## Mo(C₆H₆)(CO)₃ adsorbed on Mo(110) with a precoverage of 9.1 NH nm⁻², slab area 1.75 × 10⁻¹⁴ cm² per cell
rev-vdW-DF2 results
remark: the layer rearranges into a lower form than its reference
net Bader charge of the adsorbate: -2.83 e
work-function difference between the surface with and without the adsorbate: -0.18 eV
wavenumber of the stiffest harmonic adsorbate mode: 3114 cm⁻¹

## Ru(CH3)Cp(CO)2 adsorbed on Ru(0001) precovered with 6.3 CH3 per nm², slab area 1.59 × 10⁻¹⁴ cm² per cell
rev-vdW-DF2 results
remark: the layer rearranges into a higher form than its reference, and a lower one may exist; the search may have missed a lower arrangement of the layer
net Bader charge of the adsorbate: -1.01 e
work-function difference between the surface with and without the adsorbate: 0.00 eV
wavenumber of the stiffest harmonic adsorbate mode: 3168 cm⁻¹

## HCOO on the methylcyclopentadienyl-modified Ir(211) slab (initial MeCp surface density 1.6 per nm²), slab area 1.82 × 10⁻¹⁴ cm² per cell
rev-vdW-DF2 results
net Bader charge of the adsorbate: -0.57 e
work-function difference between the surface with and without the adsorbate: -0.11 eV
wavenumber of the stiffest harmonic adsorbate mode: 2957 cm⁻¹